r²SCAN+D4 predicts that monoclinic Bi2GeSe4 in Cm has a density of 6.97 g cm⁻³ and an energy above the convex hull of competing phases of 27 meV per atom.
HSE06 predicts that rhombohedral NaGaAlSnAs3 in R3m has a calculated smallest direct gap of 1.59 eV.